Calculated properties

SiH<sub>2</sub>N(CH<sub>3</sub>)<sub>2</sub>* -> SiHN(CH<sub>3</sub>)<sub>2</sub>* + H* on δ-Ni<sub>2</sub>Si(100) with Ni termination, in the b < a < c setting; RPBE//rev-vdW-DF2 (remark: not checked against measurements); reaction energy (each species adsorbed separately) 0.19 eV
otherwise uncovered (11-20) surface of GaN, reaction C2H5* + H* → C2H6(g) (recombinative desorption) at two bonded surface atoms (Ga-C2H5 and N-H), A = 1.14 nm² per surface cell; ωB97M-V//r2SCAN+rVV10 (remark: not checked against measurements); reaction energy (to the separated products) 1.02 eV; reaction energy (to the adsorbed products, before desorption) 0.61 eV; desorption energy of the gaseous product 0.41 eV
reaction O2* → 2 O* on Ru(0001) precovered with 1.3 chd per nm², 1.59 nm² cell, chd: 1,3-cyclohexadiene; rev-vdW-DF2 (remark: not checked against measurements; an adsorbed state may be short-lived; the search may have missed a lower arrangement of the layer); reaction energy (each species adsorbed separately) -3.75 eV
SiH<sub>4</sub>* dissociation to SiH<sub>3</sub>* + H* over Cl-precovered (7.3 nm⁻²), Si-terminated C54-TiSi<sub>2</sub>(111), in-plane cell area 1.36 nm²; optB88-vdW//rev-vdW-DF2 (remark: not checked against measurements; the surface itself rearranges; the layer rearranges into a lower form than its reference; an adsorbed state may be short-lived; the layer has a lower arrangement that the search missed; may include a further rebuilding of the surface); reaction energy (each species adsorbed separately) -0.51 eV